DFT results

crystal; space group; theory; result
Ag2InBSe4; No. 82; r2SCAN meta-GGA; "effective mass of holes in the a–b plane 0.70 m₀; c-axis hole mass m_h,c 1.5 m₀"
Ni6CuGa5; No. 65; r2SCAN meta-GGA; "optical reflectivity R at 450 nm 40 %; optical reflectivity R at 550 nm 44 %; optical reflectivity R at 633 nm 50 %; optical reflectivity R at 650 nm 50 %"
Zr6Co5Cu; Immm; r2SCAN meta-GGA; "plasma energy 4.16 eV; rms electron group velocity at E_F 4.55 ×10⁵ m/s; ρ_0λ product 13.9 ×10⁻¹⁶ Ω m²; plasma frequency along the direction where it is lowest 4.07 eV; maximum plasma frequency 4.21 eV; figure of merit ρλ along the optimal transport axis 13.4 ×10⁻¹⁶ Ω m²"
Sr2InSnO6; No. 14; r2SCAN meta-GGA; "EFG tensor eigenvalue V_zz for Sr -4.62 ×10²¹ V/m²; EFG asymmetry parameter η at the Sr site 0.33; Sr NQCC (absolute value) 34.1 MHz; highest pure quadrupole resonance frequency of strontium 5.63 MHz; EFG tensor eigenvalue V_zz for In 1.33 ×10²¹ V/m²; EFG asymmetry parameter η at the In site 0.45"